Simulation summary

Formula & Symmetry & Case & Theory & Result \\
\hline
AuNi₂InSn₄ & P3̄m1 & (112̄0) biaxial strain, ε = -1% & HSE12 & calculated bandgap energy 0.00 eV \\
VMo₃B₄ & P1̄ & - & GGA-PBEsol & bulk elastic modulus 318 GPa \\